DFT results

## monoclinic HfO2 (P21/c), F on O's site next to Y on Hf's site, charge -1, spin 1/2, on the O site with 3 Hf at a mean 2.08 Å, about C1 symmetry, nucleus: Hf with 7 O at 2.04 to 2.26 Å, 5.65 Å from the atom with the most spin
DD-PBE0 on HSE06 geometries results
remark: hardly checked against measurements for such a metal; the orbital term is left out, and may be large; the isotropic part lacks core polarization
¹⁷⁷Hf isotropic hyperfine parameter a_iso: 18.1 MHz
axial part (A∥ − A_iso)/2 of the ¹⁷⁷Hf hyperfine tensor: -0.45 MHz

## HfZrO4 (Pc), Si on Hf's site next to Si on Hf's site, polar orthorhombic phase, Hf and Zr in alternate (001) planes, charge -1, spin 1/2, about C1 symmetry, nucleus: Hf with 7 O at 2.01 to 2.27 Å, 3.42 Å from the atom with the most spin
PBEsol on HSE06 geometries results
remark: hardly checked against measurements for such a metal; this charge is never the stable one; the isotropic part lacks core polarization
¹⁷⁷Hf isotropic hyperfine parameter a_iso: -7.80 MHz
axial part (A∥ − A_iso)/2 of the ¹⁷⁷Hf hyperfine tensor: 3.33 MHz